Simulation summary

We ran PET-MAD-S 1.6+D3(BJ) (machine-learned potential) on C4H5BrIN3 (space group P-1) and found that its volume is 13.8 Å³ per atom.